First-principles data

Compound	Symmetry	Method	Formation energy [eV per atom]
AgPb₃	P4/mmm	r²SCAN+rVV10	0.05
Zr₅Ga₃	P6₃/mcm	DFT (r2SCAN)	-0.58